{"compound": "amorphous In-Ga-Zn oxide (In:Ga:Zn = 1:2:1)", "system": "O atom (neighbours Ga at 1.83 Å (which has 4 O), Ga at 1.85 Å (3 O); 2.67 Å from the defect) at interstitial H (charge -1; as H on metal; nearest metals Ga at 1.5 Å, Ga at 2.7 Å, In at 2.8 Å, Ga at 3.0 Å and Ga at 3.0 Å)", "method": "HSE06 ΔSCF on r²SCAN geometries", "remark": "not checked against measurements; a learned potential made the glass; usually not the lowest form at this charge; includes a lasting rearrangement of the glass; without the cell's charged background, about 0.2 eV higher per unit of positive charge", "O 1s chemical shift in binding energy, referenced to the average of all O sites in the defect-free film [eV]": -0.72}